Formula	Space group	Functional	Volume [Å3/atom]
Y3As2Te	P-3m1	r2SCAN+rVV10	26
TiMo2Al	Fm-3m	r²SCAN	15